Simulation summary

crystal, symmetry, system, theory, defect formation energy [eV]
MgZnO2, P3m1, "neutral O vacancy (next to 4 Zn), 32-atom cell, from the pure elements", SevenNet-l3i5 (machine-learned potential), 4.17
gamma-MoC, -, "neutral native C interstitial, carbon-rich, 36 atoms/cell", PET-OMat-S (machine-learned potential), 4.38